DFT results

The (100) surface of La4N2Se3 (space group Pnnm) (7.2 Å film) was studied in HSEsol, where its electron affinity equals 3.52 eV. A neutral O vacancy (site 2 of 8) in MgZnO2 (space group P3m1) (48-atom cell, from the pure elements) was studied in LDA, where its defect formation energy equals 4.34 eV. Br at the Se position (Br_Se) (next to 3 Mg and 1 Zn) in MgZnSe2 (space group R3m, #160) (1/14 substitution) was studied in LDA, where its lattice constant a equals 4.082 Å, its lattice constant c equals 19.99 Å, its mean distance from the doped site to its 4 nearest neighbours equals 2.715 Å and its change in volume per atom equals 2.289 %. Fe3Co2Ir2In (space group Pmmm, #47) was studied in PBE, where its density of states within about 0.4 eV of the Fermi level equals 0.764 states/eV per atom, its spin polarisation near the Fermi level equals -48.67 % and its largest spin moment on one atom equals 2.908 μB. the tetragonal BaO2 (0 0 1) surface (space group I4/mmm, #139) (10.3 Å thick) was studied in PBEsol, where its computed smallest direct gap equals 2.162 eV. In8Al2P6SbAs3 (space group Pm, #6) was studied in LDA, where its mean distance from As to its 4 nearest neighbours equals 2.557 Å and its mean distance from Sb to its 4 nearest neighbours equals 2.725 Å. TaNb5N6 (space group Pmm2, #25) was studied in HSE06, where its computed gap between filled and empty levels equals 0.000 eV. A (001) surface slab of LiAg2 (t_film ≈ 14 Å, surface ∥ parent {0001}_hex, Cu replacing the outermost Ag) was studied in PBE, where its density of states within about 0.2 eV of the Fermi level equals 0.297 states/eV per atom. Within HSE03, a 2D slab of AlIn4GaSe6 (remark: doubtful) is found to have an electron affinity of 4.12 eV. Sr2FeO3Cl (space group P4/nmm) was studied in r2SCAN (remark: not the ground state), where its net moment equals 0.68 μB/atom. BaFe2PAs (space group I4mm) was studied in PBEsol, where its density of states within about 0.2 eV of the Fermi level equals 0.569 states/eV per atom. A 2D slab of CrOBr was studied in HSEsol, where its largest spin moment on one atom equals 2.465 μB.